DFT results

Calculations on Ge₂Bi₂Te₅ [#8] (ε_biax = +1.6% in the (001) plane) with PBE yield a unit-cell parameter a of 14.05 angstrom, a cell length b of 6.296 angstrom, a unit cell dimension c of 9.835 angstrom, a ρ of 6.442 g/cm^3, an average nearest-neighbor distance of 2.876 angstrom and a shortest bond length from Ge to its first coordination sphere of 2.744 angstrom. Measurements on unstrained Ge2Bi2Te5 (trigonal, P-3m1) find a density of 7.17 g/cm³ (293 K, from X-ray cell).
With PET-OMAD-S (machine-learned potential), we obtain for K₄ZnSbAs [#160] a single-crystal elastic constant C44 of 1.92 GPa.
With GFN1-xTB (tight binding), we obtain for In₃GaN₄ [#6] (+1% uniaxial deformation along [010]) a volume of 16 Å³ per atom.
Calculations on Li₂TaNbO₆ [#146] (-1.6% uniaxial deformation along [0001]) with PBE yield a volume of 11 Å³ per atom.
With PET-OMAD-S (machine-learned potential), we obtain for YGaAlN₃ [#12] an incompressibility of 163 GPa.
Calculations on PtCoOSe [R3m] (+1.5% uniaxial strain along [1-100]) with PBE yield a volume of 14 Å³ per atom.
With PBEsol, we obtain for Sc3AlIn2N6 [P31m] (on the lattice of Ga3AlIn2N6) an average nearest-neighbor distance of 1.947 angstrom and an average Sc-site bond length (4 nearest neighbors) of 2.015 angstrom.
With PBE+U, we obtain for KMn₄SbO₇ [#36] a formation enthalpy of -2.0 eV atom⁻¹.
With MACE-MPA-0 (machine-learned potential), we obtain for HfGeSiS₆ [#3] (remark: without LO-TO splitting) a highest-frequency Γ mode without LO–TO splitting of 506 cm^-1.
Calculations on TaSSe [#164] (ordered P3̄m1 structure with 25% unlike-atom pairs) with PBE+D3(BJ) yield a total-energy difference E − E(ordered P63mc) of 2.183 meV atom⁻¹.
With LDA, we obtain for ZrMoN2 [P-6m2] (+0.5% biaxial strain in the (0001) plane) a density of states within about 0.2 eV of the Fermi energy of 0.555 states/eV per atom and an average Fermi velocity of 2.741 10⁵ m/s.
With SevenNet-l3i5 (machine-learned potential), we obtain for YCd₄AsO₄ [#123] a lowest zone-center optical phonon frequency (negative if imaginary) of 49.66 cm^-1.
With PBEsol, we obtain for HfZrTi₂Si₄ [#6] a volume of 16 Å³ per atom.
With PBE, we obtain for Sm₃Mn₂GeSi [#57] a formation enthalpy of -0.4 eV atom⁻¹.
Calculations on CrSe2 [P-3m1] (+3% uniaxial strain along [11-20], other dimensions held) with LDA yield a density of states within about 0.2 eV of the Fermi energy of 0.653 states/eV per atom, an average Fermi velocity of 3.441 10⁵ m/s, a DOS spin polarization near EF of 66.55 % and a largest on-site spin moment of 2.725 μB.
With PBEsol, we obtain for Mn₃SeO₆ [#146] a largest on-site spin moment of 4.332 μB.
Calculations on BaSrTiSnO₆ [#216] with PBE yield a volume of 14 Å³ per atom.
With HSE06@PBE, we obtain for a two-dimensional crystal of tin diselenide (SnSe₂) (uniaxially strained in-plane by +1.2%, normal to a shortest lattice vector) a calculated lowest direct band-gap energy E_dir of 1.738 eV.
Calculations on Ca₂AuGaO₄ [#123] with PW91 yield a density of states within about 0.2 eV of the Fermi energy of 0.147 states/eV per atom.
Calculations on AuAg₉In₂ [#123] with MACE-MPA-0 (machine-learned potential) yield a modulus of rigidity (Hill average) of 21.17 GPa, an isotropic Young's modulus in the Voigt–Reuss–Hill (VRH) scheme of 58.19 GPa, a single-crystal elastic constant C11 of 92.77 GPa, a single-crystal elastic constant C12 of 68.25 GPa, a single-crystal elastic constant C13 of 69.95 GPa and a single-crystal elastic constant C33 of 91.13 GPa.
Calculations on ZrCuSi₂ [#129] (-3% (001) biaxial strain, out-of-plane dimension fixed) with LDA yield a density of states within about 0.2 eV of the Fermi energy of 0.362 states/eV per atom, a strain energy of 32.59 meV atom⁻¹ and a ⟨σ∥⟩ (tension positive) of -12.77 GPa.
Calculations on CdMg3S3Te [P3m1] (+2% biaxial strain in the (0001) plane) with GW (G0W0@PBE) yield a calculated band gap of 2.3 eV.
Calculations on a two-dimensional crystal of HfZrO₃Te (uniaxial strain of +2% parallel to the shortest primitive vector) with MS2 yield a calculated band gap of 1.0 eV.
Calculations on SnSi9C2 [Cm] with PBEsol yield a unit-cell parameter a of 12.23 angstrom, a cell length b of 3.588 angstrom, a unit cell dimension c of 10.34 angstrom, a ρ of 3.186 g/cm^3, an average nearest-neighbor distance of 2.086 angstrom and an angle between the a and c axes of the conventional cell of 114.7 deg.